First-principles data

Calculations on interstitial Co in ordered PbZr0.5Ti0.5O3 (space group R3m) with DD-RSH-CAM yield a distance between Co and its nearest neighbor O in the +6 charge state of 1.80 Å, a distance between Co and its nearest neighbor O in the +5 charge state of 1.80 Å, a distance between Co and its nearest neighbor O in the +3 charge state of 1.83 Å, a distance between Co and its nearest neighbor O in the +2 charge state of 2.01 Å and a distance between Co and its nearest neighbor O in the -1 charge state of 2.12 Å.